With r2SCAN, we obtain for InAuPdY (F4̄3m) a cell volume per atom of 20 A^3/atom. With r2SCAN, we obtain for neutral V_H (site 1 of 4) in Cs₂NH₅ (Cm) (32-atom cell, chemical potentials of the pure elements) a defect formation energy of 0.9 eV. With HSE06, we obtain for neutral V_As in In₃AgAs₂Se₂ (P4̄m2) (32 atoms per supercell) a calculated largest energy gap near the Fermi level of 0.486 eV and a calculated E_LUMO − E_HOMO of 0.000 eV. Calculations on Sb_Bi in BiCa₂AsO₆ (Cmc2₁) (1 out of 4) with HSE06 yield a substitution energy E_sub of -0.3 eV. With PBEsol, we obtain for ordered Sc₂Te₁.₅Se₁.₅ (C2) a calculated bandgap of 0.4 eV. With PBEsol, we obtain for Rb₅H₃Cl₂ (C2/m) a formation energy of -0.9 eV/atom. With r²SCAN+D3(BJ), we obtain for PtTiS₄ (P3̄m1) a cell parameter a of 3.482 angstrom and a c-axis length of 21.88 angstrom. Calculations on Ga_Zn in In₃Zn₂La₂ (P2₁/m) (1 out of 8) with HSE06 (remark: doubtful: the average over energy may be far from the value at the Fermi level itself, and can even change the other way) yield a mean density of states in a window of roughly ±0.4 eV centred on E_F of 0.306 states/eV per atom.